compound; space group; case; functional; result
monoclinic Si6CGe5; No. 8; -; DFT (PBE); mean shortest distance from Ge to any other atom 2.335 Å
orthorhombic In3AsSb2(010) surface; No. 44; d_slab = 20.7 Å; MACE-MPA-0 (machine-learned potential); surface energy 0.39 J/m²
trigonal IrAsI; No. 156; freestanding sheet, 4-layer; DFT (PBE); electronic DOS in a window of about ±0.2 eV centered on the Fermi energy 0.535 states/eV per atom
hexagonal HfAl intermetallic; No. 187; (11-20) slab, d_slab = 9.2 Å; DFT (PBEsol); work function 3.26 eV
monoclinic ordered Sb2Se1.5Te1.5(010) surface; No. 12; d_slab = 8.3 Å; DFT (PBEsol); CBM depth below vacuum 4.16 eV
1T-titanium diselenide; -; freestanding sheet, thickness 1 layer; optB88-vdW; work function 5.52 eV
orthorhombic palladium nickel silicide PdNiSi2(100) surface; No. 31; d_slab = 5.1 Å; DFT (PBEsol); surface energy 1.72 J/m²
hexagonal zinc tin oxide Zn2Sn3O8; No. 186; -; MACE-MPA-0 (machine-learned potential); formation energy per atom -1.68 eV/atom
monoclinic cadmium hafnate (CdHfO3); No. 12; (001) slab, d_slab = 14.1 Å; r2SCAN meta-GGA; ionization potential (IP) 6.41 eV
1T-TaS2; P-3m1; -; r2SCAN meta-GGA; "electronic DOS in a window of about ±0.2 eV centered on the Fermi energy 0.451 states/eV per atom; average band velocity magnitude at E_F 5.762 10⁵ m/s"
Pb5Se3Te2; C2/m; (100) surface, 19.4 Å film; DFT (PBE); ionization potential (IP) 4.67 eV
ZrTiSi2; Pmc21; (010) surface, 10.3 Å film; DFT (PBEsol); work function 3.80 eV